First-principles data

We ran DFT-HSE06 on a (11-20)-oriented As2 Cr1 Sc1 surface [No. 166] (3.8 Å thin film) and found that its density of states within about 0.2 eV of the Fermi level is 0.198 states/eV per atom, its spin polarisation near the Fermi level is 99.79 % and its largest spin moment on one atom is 3.383 μB.

When a (11-20)-oriented N1 Ti1 Zr2 surface [No. 194] (6.3 Å thin film) is calculated with DFT (LDA) (remark: doubtful: it includes the strain energy of another functional's geometry), the surface energy is 2.19 J/m².

When RhNi2Te6 [P-31m] is calculated with DFT-PBEsol, the lowest optical phonon at the zone centre (negative if imaginary) is 81.39 cm⁻¹.

We ran HSE12 on Ag1 O7 S1 Se1 Ta1 [No. 40] and found that its computed band gap is 4.29 eV.

When a (0001) thin film of Mo1 Ru2 (thickness ≈ 13 Å, Ni substituted for the outermost Ru) is calculated with DFT (LDA), the density of states within about 0.2 eV of the Fermi level is 0.886 states/eV per atom.

We ran DFT-r2SCAN on Co2 Fe1 Ni2 Pt5 [No. 123] and found that its volume is 13.4 Å³ per atom.

We ran DFT-r2SCAN on cadmium on the germanium site in orthorhombic MgGeN2 (site fraction 1/8) and found that its substitution energy is 5.56 eV.

When Co1 Mn1 Ni10 Pd2 Pt2 [No. 139] is calculated with DFT-PBEsol, the density of states within about 0.4 eV of the Fermi level is 1.353 states/eV per atom, the spin polarisation near the Fermi level is -37.77 %, the largest spin moment on one atom is 3.206 μB and the energy of mixing from CoPtPdNi5 and MnPtPdNi5 in the P4/mmm structure is -3.028 meV/atom.

We ran r2SCAN0 on a neutral selenium vacancy (site 2 of 2) in ordered PbS0.125Se0.75Te0.125 [No. 65] (32-atom supercell) and found that its computed gap between filled and empty levels is 0.000 eV.

We ran DFT-r2SCAN on a neutral molybdenum-on-germanium antisite defect (next to 2 Ge and 8 Nb) in Ge3 Mo1 Nb4 [No. 15] (32-atom supercell) and found that its mean outward shift of the defect site's first shell of neighbours is 0.007 Å and its largest shift of a host atom is 0.045 Å.

When a (110)-oriented Hf5 Mn1 Rh4 surface [No. 123] (9.0 Å thin film) is calculated with DFT-r2SCAN, the surface energy is 1.64 J/m².

We ran HISS on a neutral indium vacancy (next to 12 Cu, 1 In and 3 Sn) in Cu8 In3 Sn1 [No. 8] (36-atom supercell) and found that its density of states within about 0.4 eV of the Fermi level is 0.227 states/eV per atom.

We ran DFT (LDA) on a neutral interstitial carbon atom in Ir1 Mg6 [No. 63] (42-atom supercell) and found that its density of states within about 0.4 eV of the Fermi level is 0.418 states/eV per atom.

We ran PET-OMat-S (machine-learned potential) on a neutral P vacancy (next to 7 Mg) in CaMg5P4 [P-3m1] (40-atom cell, from the pure elements) and found that its formation energy is 2.76 eV.

When a (110)-oriented Au1 Pd1 Sn1 surface [No. 107] (10.0 Å thin film) is calculated with DFT-HSE06, the work function is 4.63 eV.

We ran DFT-PBEsol on copper on the zinc site in Ca1 Ge1 Zn1 [No. 194] (site fraction 1/8) and found that its density of states within about 0.4 eV of the Fermi level is 0.248 states/eV per atom.

When a (110)-oriented Al3 Au1 Ru2 surface [No. 123] (4.3 Å thin film) is calculated with DFT-r2SCAN, the surface energy is 1.94 J/m².

When B1 Te4 Zr4 [No. 12] is calculated with DFT-PBEsol, the bulk modulus is 65 GPa.

When palladium on the bismuth site (site 2 of 2) in Bi2 O4 Sr1 [No. 12] (site fraction 1/8) is calculated with r2SCAN+rVV10, the substitution energy is 2.82 eV.

We ran DFT-r2SCAN on a (100) film of CaMn2NP (about 7 Å thick (on the ordered crystal's own axes), with Ni for the outermost Mn) and found that its computed band gap is 0.00 eV.

We ran B1WC on bismuth on the iron site in Br5 Cs3 Fe1 [No. 140] (site fraction 1/4) and found that its computed gap between filled and empty levels is 1.864 eV, its net spin moment of the cell is 13 μB and its largest spin moment on one atom is 3.541 μB.

We ran r2SCAN+D3(BJ)-ATM on a nanosheet of Se6 Ti2 Zr1 [No. 12] (2-layer) and found that its cleavage energy is 0.29 J/m².

When cobalt on the platinum site in Nb1 Pt1 Si1 [No. 62] (12.5% Co substitution) is calculated with DFT-r2SCAN, the lattice constant a is 6.442 Å, the lattice constant b is 3.790 Å, the lattice constant c is 7.341 Å, the mean distance from the doped site to its 4 nearest neighbours is 2.342 Å and the change in volume per atom is -1.655 %.

When a (10-10)-oriented Ga3 Ge2 La3 Pd1 surface [No. 189] (18.8 Å thin film) is calculated with DFT-HSE06, the work function is 2.54 eV.

When a neutral molybdenum vacancy (site 3 of 3) in ordered VW2.5Mo2.5 [No. 12] (36-atom simulation cell, with respect to the elemental phases) is calculated with DFT-PBEsol, the formation energy is 3.92 eV.

We ran DFT-r2SCAN on Co5 Fe3 Pd2 [No. 156] and found that its formation energy is 0.09 eV per atom.

We ran sX-LDA on a (110)-oriented Li1 Se2 Tl1 surface [No. 122] (6.3 Å thin film) and found that its ionization energy is 6.30 eV.

We ran PET-OMat-S (machine-learned potential) on niobium on the molybdenum site in ordered TiW0.5Mo0.5Te4 [No. 25] (site fraction 1/4) (remark: doubtful: it includes the strain energy of another functional's geometry) and found that its substitution energy is -0.65 eV.

When Pd2NiGe4 [R-3m] is calculated with HISS, the computed band gap is 0.00 eV.

We ran DFT-r2SCAN on Sc2V2As3PO16 [Cm] and found that its formation energy is -2.36 eV per atom.

When a (100)-oriented Ni1 Pt1 Rh1 W1 surface [No. 119] (7.6 Å thin film) is calculated with rev-vdW-DF2 (remark: doubtful: it includes the strain energy of another functional's geometry), the surface energy is 3.02 J/m².

We ran DFT-PBEsol on copper on the silicon site in gupeiite (Fe3Si) (12.5% Cu substitution) and found that its density of states within about 0.4 eV of the Fermi level is 0.987 states/eV per atom, its spin polarisation near the Fermi level is 12.04 %, its net spin moment of the cell is 39.78 μB and its largest spin moment on one atom is 2.470 μB.